Formula	Space group	Functional	Volume [Å³/atom]
La6AsP3Se2	C2	HSEsol+SOC	27